| Formula | Case | Method | Remark | Result |
|---|---|---|---|---|
| hydroxyl-covered hexagonal La2O3(0001) bearing 10.0 OH groups per square nanometer | O atom (bonded to H and C; donating an H bond to O) of intact adsorbed acetic acid, 0.83 nm⁻² coverage | HSE06 ΔSCF on r2SCAN+rVV10 geometries | its lab check passed, but had no case like this; one of several forms of this termination; the surface is metastable, as it has a lower form; the substrate's O line converged slowly; at best metastable, as a reacted form is lower; a bond of the surface opens; a little less sure, as it converged slowly | core-level O 1s binding-energy shift (relative to the substrate's own line) 3.64 eV |
| (001) silicon with Hf0.5Zr0.5O2 over an interlayer of SiO2 | O atom (bonded to 1 Si at 1.61 Å and 1 Zr at 1.98 Å with an angle of 145°; 4.9 Å from the defect's centre; 0.4 Å into the amorphous SiO2 from the SiO2/Hf0.5Zr0.5O2 interface nearest the channel's lower face) at interstitial H (charge -1; 2.2 Å into the amorphous SiO2 from the SiO2/Hf0.5Zr0.5O2 interface nearest the channel's lower face) in a stack | r2SCAN ΔSCF on HSE06 geometries | atoms' shifts narrowly missed their lab check; one small model of the interface | core-level O 1s binding-energy shift (relative to the mean line inside the amorphous SiO2 on the channel's upper face without the defect) -1.63 eV |
| Al2O3/4H-SiC(0001) stack | O atom (bonded to 1 C at 1.44 Å and 1 Al at 1.75 Å with an angle of 138°; 2.4 Å from the defect's centre; 0.5 Å into the amorphous Al2O3 from the interface at the C face (000-1) of 4H-SiC) at an O vacancy (charge -1; spin moment 1 μB; 1.8 Å into the amorphous Al2O3 from the interface at the C face (000-1) of 4H-SiC) in a stack | HSE06 ΔSCF | atoms' shifts narrowly missed their lab check; one small model of the interface; the mean of any spin-split line | core-level O 1s binding-energy shift (relative to the mean line inside the amorphous Al2O3 without the defect) -0.83 eV |
| monoclinic-phase (001) HfO2 on top of a-SiO2 | O atom (bonded to 1 O at 1.44 Å, 1 Hf at 2.06 Å and 1 Y at 2.44 Å; bonded to the added Y; 0.6 Å into the monoclinic HfO2 from the interface) at Y on Hf's site (charge +1; 1.0 Å into the monoclinic HfO2 from the interface) in a stack | HSE06 ΔSCF | atoms' shifts narrowly missed their lab check; one small model of the interface | core-level O 1s binding-energy shift (relative to the same atom without the defect) 3.12 eV |